Simulation summary

| compound | case | theory | remark | adsorption energy of the intact molecule, negative when bound [eV] |
|---|---|---|---|---|
| amorphous SiO2 with 4.1 OH per nm², carrying the product of O-H* + Ru(C6H6)(chd) → O-Ru(C6H6)(chd·H)* | H2 adsorbed, 1.45 nm² cell | optB88-vdW//r2SCAN+rVV10 | not checked against measurements; one patch of a glass that a learned potential made; the precursor's own reaction is doubtful; the reference surface relaxed to a lower form; the slab has a lower form | -0.11 |
| a-Si3N4 surface bearing 4.3 NH2 groups and 4.3 NH groups per nm² | (cyclopentadienyl)tris(dimethylamido)hafnium adsorbed on a full inhibitor layer of 2,2,6,6-tetramethyl-3,5-heptanedione (enol) (bound by Hthd + NH2* → C11H19O2* + NH3; 1.7 per nm²), less one molecule per cell,, 1.16 nm² cell | optB88-vdW//r2SCAN+rVV10 | not checked against measurements; one patch of a glass that a learned potential made; the reference layer relaxed to a lower form; the slab has a lower form | -1.21 |